Computed values

Task: estimate the Meep, on r2SCAN with the gap of HSE06 result for barium zinc oxysulfide (Cmcm).
Answer: efficiency of a flat lens's zone at 532 nm 39.3 %

Q: What does DFT-r2SCAN give for a (11-23)-oriented U2Co3Si surface (P6_3/mmc)?
A: The surface energy is 2.28 J/m².